Computed values

reaction Ru(acac)* + O* → Ru* + CH3C(O)2CHC(CH3)O* on Ru(10-11), acac: acetylacetonate | RPBE//rev-vdW-DF2 (remark: this method puts whole depositions too far uphill; close to its periodic image, so may depend on the cell's size) | ΔrE for separately adsorbed species 0.82 eV
C2H4(ads) → CH2CH(ads) + H(ads) on the Mo(110) surface | RPBE//rev-vdW-DF2 (remark: not checked against measurements) | ΔrE for separately adsorbed species -0.41 eV